Calculated properties

LDA against the same structure predicts that LiGe (No. 123) (compare: structure) has an energy in LDA above the lower structure in its try's report of -3 meV per atom.
r²SCAN predicts that Rb2Te3 (No. 62) (remark: without LO-TO splitting) has a top optical phonon of 158 cm⁻¹.